1. IrSi (space group Pnma), dissolved Cr, rich limits set by the pure elements or spontaneous vacancies, ignoring other compounds: RPBE on r2SCAN geometries (remark: the same calculation in r2SCAN missed its lab check) equilibrium activation energy Q for diffusion via Ir vacancies in the Ir-rich limit, measured from its lowest-energy site 4.35 eV, Si-rich equilibrium activation enthalpy of diffusion via V_Ir, with its most stable site as the zero of energy 3.02 eV
2. IrO2 (space group P42/mnm), dissolved Mo, rich limits set by the pure elements or spontaneous vacancies, ignoring other compounds: optB86b-vdW on r2SCAN geometries (remark: the same calculation in r2SCAN missed its lab check; this route is in doubt) equilibrium activation energy Q for diffusion via Ir vacancies in the Ir-rich limit, measured from its lowest-energy site 6.76 eV, O-rich equilibrium activation enthalpy of diffusion via V_Ir, with its most stable site as the zero of energy 3.92 eV